Computed values

SCAN0 gives Ra2SrCd6As6 [P-31m] (remark: doubtful: it includes the strain energy of another functional's geometry) an enthalpy of mixing ΔH_mix from the P-3m1 end members RaCd2As2 and SrCd2As2 of 11.49 meV per atom.